BeMg₃S₄ (I-42m) | HSE06 hybrid DFT | calculated band gap: 4.52 eV